Computed values

compound & system & theory & remark & ¹⁷O quadrupolar coupling constant C_Q [MHz] & EFG asymmetry parameter η \\
\hline
low-density amorphous InGaZnO4 (5.53 g/cm³) & O atom (bonded to 2 In, 1 Ga and 1 Zn; 3.46 Å from the defect) at an O vacancy holding two H (charge +2; as one H on metal and a hydroxyl; the missing O was bonded to 3 In and 1 Ga; nearest metals Ga at 1.9 Å, In at 2.3 Å, In at 2.4 Å, In at 2.6 Å and In at 3.5 Å) & r2SCAN & such values missed their lab check; a learned potential made the glass; includes a lasting rearrangement of the glass & 1.94 & 0.89 \\